First-principles data

Sc9In3N2 [No. 164] by r2SCAN => per-axis rms displacement of Sc atoms from equilibrium at 298 K 0.081 Å, per-axis rms displacement of In atoms from equilibrium at 298 K 0.079 Å, per-axis rms displacement of N atoms from equilibrium at 298 K 0.075 Å
Mg2GeSiN4 [No. 31], at 300 K by r2SCAN => force from third-order IFCs as % of that from second-order IFCs at classical thermal displacements 13, four-phonon share of heat-carrying phonon scattering in per cent 2, wave-like tunneling share of κ_L in percent 0.00
Dy-211 (BaDy2CuO5), at 600 K by r2SCAN => lattice thermal conductivity 2.3 W/(m·K), lattice thermal conductivity κ_l in the absence of isotopic disorder 2.3 W/(m·K), lattice thermal conductivity of a polycrystal with 100 nm grains 1.9 W/(m·K), phonon thermal diffusivity D_ph 0.80 mm²/s, volumetric heat capacity at constant volume 2.90 MJ/(m³ K), heat-capacity-weighted anharmonic phonon linewidth as a percentage of frequency 5.0
BaAl4O7 [No. 31] by r2SCAN => refractive index for polarisation parallel to the a-axis 1.664, refractive index n_b (E ∥ b) 1.672, refractive index n_c (E ∥ c) 1.674
NaHoS2 [No. 166], at 600 K by r2SCAN => force from third-order IFCs as % of that from second-order IFCs at classical thermal displacements 28, four-phonon share of heat-carrying phonon scattering in per cent 16, wave-like tunneling share of κ_L in percent 6
YCuOS [P4/nmm] by r2SCAN => high-frequency dielectric constant 6.45, phonon contribution to the static permittivity 14.5, optical refractive index 2.54, double refraction 0.214, optical reflectivity at photon energies below E_g 0.189, electronic polarisability 9.33 Å³ per formula unit
Sc2NiAg [No. 123] by r2SCAN => (1/ρ)(dρ/dT) at 300 K 0.35 % per K, 77 K resistivity 4.2 μΩ·cm, resistivity of a 8 nm nanowire along the most favorable of the three axes at 300 K 26 μΩ·cm, current-weighted average electron MFP ⟨ℓ⟩ at 300 K 4.6 nm, Drude scattering time τ at 300 K 7.6 fs, electronic thermal conductivity from the Wiedemann–Franz law at 300 K 35 W/(m·K)
CoSc2IrO8 [No. 65] by r²SCAN+U (remark: without LO-TO splitting) => top zone-centre optical mode 807 cm^-1
Sr2CoMoO6 [C2/m], O 1s core level by r²SCAN+U => core-level binding energy referenced to the VBM 528.39 eV
CaNbF7 [No. 11], positive charge carriers (holes) by HSE06 + spin-orbit coupling => S at carrier concentration 1e+18 cm⁻³ and T = 300 K 697 uV/K, S at carrier concentration 1e+19 cm⁻³ and T = 300 K 498 uV/K, S at carrier concentration 1e+20 cm⁻³ and T = 300 K 303 uV/K, S at carrier concentration 1e+21 cm⁻³ and T = 300 K 125 uV/K
K3PdH5 [No. 127], positive charge carriers (holes) by HSE06 + spin-orbit coupling => S at carrier concentration 1e+18 cm⁻³ and T = 900 K 738 uV/K, S at carrier concentration 1e+19 cm⁻³ and T = 900 K 539 uV/K, S at carrier concentration 1e+20 cm⁻³ and T = 900 K 343 uV/K, S at carrier concentration 1e+21 cm⁻³ and T = 900 K 159 uV/K
Fe2Si (diiron silicide) [No. 164] by r2SCAN => mean on-site interatomic force constant (IFC) for Fe 234 N/m, mean on-site interatomic force constant (IFC) for Si 183 N/m